Computed values

At the DFT-LDA level, Sb2TeSeBr2 (Pm) shows a SbTeBr–SbSeBr mixing energy (P3m1 endmembers as reference) of 4.676 meV/atom.